| crystal | case | method | remark | ³¹P Fermi contact hyperfine constant [MHz] | ³¹P dipolar HFC A_dip (A∥ = A_iso + 2A_dip) [MHz] |
|---|---|---|---|---|---|
| indium phosphide (InP) | Au_{In} defect, charge +1, spin 3/2, about Td symmetry, nucleus: P with 1 Au at 2.45 Å and 3 In at 2.58 Å, 2.45 Å from the atom with the most spin, mean of 4 alike | DD-PBE0 on HSE06 geometries | the ground state is unsure; the isotropic part lacks core polarization | 46.5 | 24.4 |